## PdPtAg2O4 (space group P2/m)
WC results
remark: doubtful: it includes the strain energy of another functional's geometry
energy relative to the composition-weighted average of PdAgO₂ and PtAgO₂ in their P2/m forms: 13.81 meV per atom